Formula & Space group & Theory & Remark & Energy of mixing from B4PAsSb2 and B4PAsBi2 in the R3m structure [meV/atom] \\
\hline
B4PAsBiSb & Pm & revTPSS & doubtful: it includes the strain energy of another functional's geometry & 2.843 \\
B8P2As2BiSb3 & Pm & revTPSS & doubtful: it includes the strain energy of another functional's geometry & 1.267 \\